DFT results

Hf₆InBi [Pm3̄] (cell parameters taken from Ti₆InBi) was studied in r²SCAN, where its mean distance to the nearest neighbour equals 2.683 Å and its mean distance from the Hf site to its 14 nearest neighbours equals 3.061 Å. 4H-silicon carbide [P6₃mc] (+1.2% shear, axes [11̄00] and [0001]) was studied in HSE06, where its mean distance to the nearest neighbour equals 1.877 Å, its shortest distance from C to its first shell of neighbours equals 1.875 Å and its longest distance from C to its first shell of neighbours equals 1.890 Å. Within r²SCAN, IrPd2Ge4 [P-1] (+2% uniaxial strain along [001], other dimensions held) is found to have a mean distance to the nearest neighbour of 2.523 Å, a shortest distance from Ge to its first shell of neighbours of 2.502 Å and a longest distance from Ge to its first shell of neighbours of 2.672 Å. Sc₄Ag₂HgAl [R3̄m] (cell parameters taken from Sc₄Ag₂ZnAl) was studied in r²SCAN, where its mean distance to the nearest neighbour equals 2.878 Å and its mean distance from the Hg site to its 8 nearest neighbours equals 2.940 Å. Within r²SCAN, CaY3Zn8 [R3m] (on the lattice of CaY3Al8) is found to have a mean distance to the nearest neighbour of 2.924 Å and a mean distance from the Zn site to its 6 nearest neighbours of 2.785 Å. CsKRhF₆ [P3m1] (+4.5% shear, axes [0001] and [11̄00]) was studied in r²SCAN, where its mean distance to the nearest neighbour equals 2.147 Å, its shortest distance from Rh to its first shell of neighbours equals 1.922 Å and its longest distance from Rh to its first shell of neighbours equals 1.935 Å. W₃Se₃S₂Te [Cm] (+2.25% shear, axes [100] and [010]) was studied in HSE06+D3, where its mean distance to the nearest neighbour equals 2.462 Å, its shortest distance from Se to its first shell of neighbours equals 2.504 Å and its longest distance from Se to its first shell of neighbours equals 2.536 Å. Zr₄Ir₄Si₃Ge [Pm] (-4.5% strain along [100], no Poisson relaxation) was studied in r²SCAN, where its mean distance to the nearest neighbour equals 2.531 Å, its shortest distance from Ge to its first shell of neighbours equals 2.487 Å and its longest distance from Ge to its first shell of neighbours equals 2.798 Å.